First-principles data

Within rev-vdW-DF2 with spin-orbit coupling, a van der Waals heterostructure of monolayer HfS2 on polar monolayer Ga2S3 (α-In2Se3 structure) (commensurate 1×1/1×1 heterobilayer, strain applied to the polar layer, whose dipole points at HfS2 on its 4-fold coordinated face) (remark: not checked against measurements) is found to have a VBM with respect to the top-side vacuum level (at 0.31 of the way from Γ to M) of -5.592 eV, a VBM weight on layer 1 from the bottom of 100 %, a VBM weight on layer 2 from the bottom of 0.00 %, a CBM energy at the M point referenced to the top-surface vacuum level of -5.364 eV, a projected weight of the lowest-energy conduction band state on layer 1 from the bottom of 1 % and a projected weight of the lowest-energy conduction band state on layer 2 from the bottom of 99 %.
Within HSE06 on r2SCAN+rVV10 geometries, 3-ML H-MoTe2 with AbA/CaC/AbA interlayer registry (stacking listed bottom to top, anions in uppercase) (remark: not checked against measurements) is found to have a VBM at K relative to the vacuum level above of -5.201 eV, a VBM weight on layer 1 from the bottom of 49 %, a VBM weight on layer 2 from the bottom of 1 %, a VBM weight on layer 3 from the bottom of 49 %, a CB edge position (0.60 of the way from the zone centre to K) vs. top vacuum level of -3.779 eV and a projected weight of the lowest-energy conduction band state on layer 1 from the bottom of 22 %.
an antiparallel bilayer of Bi2Se3 on InSe in AbbA BaCbA stacking (stacking notation starts at the bottom, capitals mark anions, common in-plane lattice imposed on the layers) was studied in DFT-LDA (remark: not checked against measurements), where its absolute VBM position (referenced to the vacuum above) equals -5.720 eV and its conduction band minimum relative to the top vacuum level equals -5.071 eV.
an SnS-type monolayer of SnSe (at +2% biaxial strain, relaxed from a polar start) was studied in HSE06 on r2SCAN+rVV10 geometries (remark: not checked against measurements), where its valence band maximum relative to the vacuum above (at 0.78 of the way from Γ to X) equals -4.980 eV and its conduction band minimum relative to the vacuum above (at 0.80 of the way from Γ to X) equals -3.152 eV.
Within r2SCAN+rVV10, 2L InSe in the parallel AbbA BccB structure (strain: -4% biaxial, stacking order: bottom → top, anions: uppercase) (remark: not checked against measurements) is found to have a VBM relative to the vacuum level above (at 0.21 of the way from Γ to K) of -6.207 eV, a VBM weight on layer 1 from the bottom of 50 %, a VBM weight on layer 2 from the bottom of 50 %, a conduction band edge at Γ with respect to the vacuum level above the slab of -3.979 eV, a projected weight of the lowest-energy conduction band state on layer 1 from the bottom of 50 % and a projected weight of the lowest-energy conduction band state on layer 2 from the bottom of 50 %.
Within HSE06 on r2SCAN+rVV10 geometries, a 5-layer stack of BN in Ab Ca Bc Cb Ba stacking (stacking listed bottom to top, anions in uppercase) (remark: not checked against measurements) is found to have a VBM relative to the vacuum level above (at 0.93 of the way from Γ to K) of -6.530 eV, a VBM weight on layer 1 from the bottom of 0.00 %, a VBM weight on layer 2 from the bottom of 5 %, a VBM weight on layer 3 from the bottom of 43 %, a VBM weight on layer 4 from the bottom of 46 % and a VBM weight on layer 5 from the bottom of 6 %.
an NbOI2-type monolayer of NbOCl2 (at +2% biaxial strain, relaxed from a polar start) was studied in HSE06 on r2SCAN+rVV10 geometries (remark: not checked against measurements), where its valence band maximum relative to the vacuum above (at X) equals -6.664 eV and its CBM at Y vs. vacuum (top surface) equals -4.698 eV.
Within r2SCAN+rVV10, 3L-MoS2 in the AbA/BcB/CaC configuration (stacking listed bottom to top, anions in uppercase) (remark: not checked against measurements) is found to have an energy of the valence band top at the Gamma point measured from the vacuum level above of -5.638 eV, a VBM weight on layer 1 from the bottom of 16 %, a VBM weight on layer 2 from the bottom of 57 %, a VBM weight on layer 3 from the bottom of 27 %, a CBM at K vs. vacuum (top surface) of -4.493 eV and a projected weight of the lowest-energy conduction band state on layer 1 from the bottom of 100 %.
Within rev-vdW-DF2, an AbBcA BaCcB-stacked α-In2Se3 bilayer with the fourfold-coordinated sides facing outward (strain: +4% biaxial, stacking order: bottom → top, anions: uppercase) (remark: not checked against measurements; rough, as the gap is nearly or fully closed) is found to have an absolute VBM position (referenced to the vacuum above) of -5.242 eV and a conduction band minimum relative to the top vacuum level of -5.178 eV.
a 3-monolayer-thick WSe2 film stacked AbA/BcB/AbA (stacking listed bottom to top, anions in uppercase) was studied in DFT-LDA (remark: not checked against measurements), where its absolute VBM position (referenced to the vacuum above) equals -5.074 eV and its conduction band minimum relative to the top vacuum level equals -3.972 eV.
a WS2 monolayer on a polar CuGaP2Se6 monolayer (1×1 polar layer strained to the 2×2 WS2 lattice, with its polarization and copper side toward the overlayer) was studied in rev-vdW-DF2 with spin-orbit coupling (remark: not checked against measurements), where its valence band maximum relative to the vacuum above (at Γ in the supercell's folded zone) equals -5.604 eV, its VBM weight on layer 1 from the bottom equals 99 %, its VBM weight on layer 2 from the bottom equals 1 %, its conduction band minimum at the supercell Γ point relative to the vacuum level above equals -4.712 eV, its projected weight of the lowest-energy conduction band state on layer 1 from the bottom equals 93 % and its projected weight of the lowest-energy conduction band state on layer 2 from the bottom equals 7 %.
a two-layer vdW heterostructure stacked AbA CbC with MoSe2 beneath MoSSe (S-Mo-Se from the bottom) (stacking notation starts at the bottom, capitals mark anions, common in-plane lattice imposed on the layers) was studied in optB86b-vdW (remark: not checked against measurements), where its absolute VBM position (referenced to the vacuum above) equals -4.804 eV and its conduction band minimum relative to the top vacuum level equals -3.945 eV.